{"compound": "tetragonal AgInSn", "space_group": "No. 107", "method": "BEEF-vdW", "remark": "doubtful", "near-Fermi-level density of states (DOS, window half-width ≈ 0.2 eV) [states/eV per atom]": 0.496, "average Fermi velocity [10⁵ m/s]": 9.971}
{"compound": "cubic Mg4TeSe3", "space_group": "No. 215", "method": "PBEsol", "hole conductivity effective mass (directional harmonic mean) [m0]": 0.461, "Hill shear modulus [GPa]": 14.18, "Young's modulus E in the Hill approximation [GPa]": 38.46, "highest zone-center phonon frequency of the computed cell [cm^-1]": 312.3, "enthalpy of mixing ΔH_mix from the F-43m end members MgTe and MgSe [meV/atom]": 14.92, "VRH Poisson's ratio": 0.356}
{"compound": "monoclinic K2CdPbO4", "space_group": "No. 10", "method": "HISS+SOC", "minimum optical phonon frequency ω_min at the Γ point (imaginary modes negative) [cm^-1]": 81.49}
{"compound": "NaSnI3", "space_group": "Cmc21", "method": "MGGAC", "hole conductivity effective mass (directional harmonic mean) [m0]": 1.125}
{"compound": "orthorhombic CaMgSn2O6", "space_group": "No. 44", "method": "LDA", "remark": "doubtful", "hole conductivity effective mass (directional harmonic mean) [m0]": 1.784}
{"compound": "SrPdP", "space_group": "P-6m2", "method": "mBEEF", "cell volume per atom [Å³ per atom]": 22}
{"compound": "cubic Nb3Ru", "space_group": "No. 225", "method": "optB88-vdW", "remark": "doubtful: differences from other cells or methods may come from unequal k-meshes, smearings or other settings", "minimum optical phonon frequency ω_min at the Γ point (imaginary modes negative) [cm^-1]": 187.1}
{"compound": "hexagonal LaRh2Zn3", "space_group": "No. 191", "method": "LDA", "near-Fermi-level density of states (DOS, window half-width ≈ 0.2 eV) [states/eV per atom]": 0.516}
{"compound": "monoclinic ZrSnSe4", "space_group": "No. 12", "method": "r²SCAN+rVV10", "cell volume per atom [Å³ per atom]": 26}
{"compound": "ZnN6", "space_group": "C2", "system": "-2.4% biaxial strain in the (001) plane, other dimensions held", "method": "r2SCAN", "average nearest-neighbor distance ⟨d_NN⟩ [Å]": 1.277, "distance from nitrogen to the closest atom in its first coordination shell [Å]": 1.134, "distance from N to its farthest first-shell neighbor [Å]": 1.217}
{"compound": "orthorhombic MgScTiCSn", "space_group": "No. 47", "system": "+2.25% strain applied along the [010] axis", "method": "HSE06", "remark": "without LO-TO splitting", "maximum zone-center phonon frequency (no LO-TO splitting) [cm^-1]": 595}
{"compound": "rhombohedral VNb4", "space_group": "No. 166", "method": "PBEsol", "cell volume per atom [Å³ per atom]": 17}
{"compound": "trigonal WMoSSe3", "space_group": "No. 156", "method": "rVV10", "remark": "without LO-TO splitting", "maximum zone-center phonon frequency (no LO-TO splitting) [cm^-1]": 410}
{"compound": "rhombohedral KTlPb2Cl6", "space_group": "No. 146", "method": "LDA", "remark": "doubtful: it relaxed to a cell whose proportions differ from the given one's by over 8%; without LO-TO splitting", "maximum zone-center phonon frequency (no LO-TO splitting) [cm^-1]": 248}
{"compound": "orthorhombic Nb2Ru3Al", "space_group": "No. 65", "method": "OFR2", "formation energy from the elements [eV per atom]": -0.5}
{"compound": "HfAu4Al", "space_group": "Cmmm", "method": "PBEsol+SOC", "theoretical E_gap [eV]": 0.0}
{"compound": "monoclinic ZnIn2Cl4", "space_group": "No. 12", "method": "LDA", "remark": "doubtful: it includes the strain energy of another functional's geometry", "formation energy from the elements [eV per atom]": -1.0}
{"compound": "tetragonal TiSi4C5", "space_group": "No. 82", "system": "(001) biaxial strain, ε_∥ = +3.6%, ε_⊥ = 0", "method": "r²SCANh", "theoretical E_g^dir [eV]": 2.916}
{"compound": "Cd3SnSe4", "space_group": "I-42m", "system": "-1% uniaxial strain along [100]", "method": "PBEsol", "E_strained − E_unstrained [meV/atom]": 0.150, "axial stress under uniaxial loading (tensile positive) [GPa]": -0.155}
{"compound": "orthorhombic CsKTlTaSe4", "space_group": "No. 23", "method": "PBEsol", "formation energy from the elements [eV per atom]": -0.9}
{"compound": "monoclinic CaPbCdO2Cl2", "space_group": "No. 8", "method": "r2SCAN", "average electronic part of the relative permittivity": 3.901, "long-wavelength index of refraction (isotropic average)": 1.975}
{"compound": "tetragonal IrCu", "space_group": "No. 129", "system": "at the lattice parameters of AgCu", "method": "optB86b-vdW", "near-Fermi-level density of states (DOS, window half-width ≈ 0.2 eV) [states/eV per atom]": 0.804, "average Fermi velocity [10⁵ m/s]": 3.026}
{"compound": "Zr3In2Si", "space_group": "P4/mmm", "system": "on the lattice of Zr3In2Al", "method": "HSE06", "theoretical E_gap [eV]": 0.0}
{"compound": "cubic VFe3", "space_group": "No. 221", "system": "+1% strain applied along the [111] axis", "method": "r²SCAN-L", "remark": "doubtful", "near-Fermi-level density of states (DOS, window half-width ≈ 0.2 eV) [states/eV per atom]": 0.969, "average Fermi velocity [10⁵ m/s]": 2.369, "spin polarization ratio near the Fermi energy [%]": -81.97, "largest local spin magnetic moment μ_spin [μB]": 2.137, "E_strained − E_unstrained [meV/atom]": -0.801, "axial stress under uniaxial loading (tensile positive) [GPa]": -1.514}
{"compound": "orthorhombic Mg3ZnO4", "space_group": "No. 47", "system": "under an applied pressure of 8 GPa", "method": "r2SCAN", "orientation-averaged phonon thermal conductivity at 300 K [W/(m·K)]": 29.77, "direction-averaged lattice contribution to the thermal conductivity at 300 K with every element isotopically pure [W/(m·K)]": 31.32}
{"compound": "hexagonal scandium nitride", "space_group": "No. 187", "method": "PBEsol", "minimum optical phonon frequency ω_min at the Γ point (imaginary modes negative) [cm^-1]": -224.8}
{"compound": "monoclinic BaCa4O5", "space_group": "No. 12", "method": "r2SCAN", "average distance from Ca to its 6 nearest neighbors [Å]": 2.447}
{"compound": "Zn7SeS5Te", "space_group": "Cm", "method": "PET-OMAD-S (machine-learned potential)", "incompressibility [GPa]": 69}
{"compound": "cubic TiRuAl2", "space_group": "No. 216", "method": "r2SCAN", "formation energy from the elements [eV per atom]": -0.6}
{"compound": "ZnInAlSe3S", "space_group": "P1", "method": "PBEsol", "effective mass of electrons [m0]": 0.17}
{"compound": "monoclinic HgMgSe2", "space_group": "No. 8", "system": "under an applied pressure of 4 GPa", "method": "r2SCAN", "a-axis length [Å]": 13.92, "lattice parameter b [Å]": 4.225, "unit-cell parameter c [Å]": 7.177, "theoretical density [g/cc]": 6.129, "average nearest-neighbor distance ⟨d_NN⟩ [Å]": 2.534, "Mg-site bond length averaged over the 4 nearest neighbours [Å]": 2.511}
{"compound": "monoclinic titanium disilicide", "space_group": "No. 11", "method": "r2SCAN", "theoretical E_gap [eV]": 0.0, "measured": "TiSi2 (face-centred orthorhombic, Fddd): band gap 0 eV (a metal, no gap)"}